rhombohedral NaCrF6 (R-3, no. 148) (species: F2, floor: F2 1.2) was studied in r2SCAN meta-GGA, where its F2 release energy equals 1.74 eV per molecule and its weight fraction released as F2 in the first step equals 10.1 %.

rhombohedral KRhF6 (R-3, no. 148) was studied in r2SCAN meta-GGA, where its F2 release energy equals 2.30 eV per molecule and its weight fraction released as F2 in the first step equals 7.4 %.

monoclinic BePdF6 (C2, no. 5) was studied in r2SCAN meta-GGA, where its F2 release energy equals 1.76 eV per molecule and its weight fraction released as F2 in the first step equals 8.3 %.

Within r²SCAN+rVV10, monoclinic Na2AgF6 (P2_1/c, no. 14) is found to have a F2 release energy of 0.16 eV per molecule and a weight fraction released as F2 in the first step of 7.1 %.